First-principles data

optB88-vdW//rev-vdW-DF2 predicts that the reaction 3 Mo(C6H6)2(g) + SiH3CH3(g) → Mo3Si(s) + 37/6 C6H6(g) + 5/2 H2(g) (remark: this method missed its lab check, putting depositions too far uphill) has an E_elec(products) − E_elec(reactants) of -5.18 eV, a ΔrG at 200 °C, pi = 1 bar for every gas of -8.46 eV, a ΔrG at 300 °C, pi = 1 bar for every gas of -9.10 eV and a ΔrG at 400 °C, pi = 1 bar for every gas of -9.74 eV.
RPBE at r2SCAN's lattice gives the N_O-In_Hf complex in monoclinic hafnium dioxide (P2₁/c) (charge +4, at a 3-fold site of O, C1 symmetry, local vibrational mode: the 2nd highest of 3, mainly a stretch of O-N) (remark: its lab check passed, but had no case like this; the structure may be metastable in r2SCAN) a mode frequency (harmonic) of 1122 cm-1.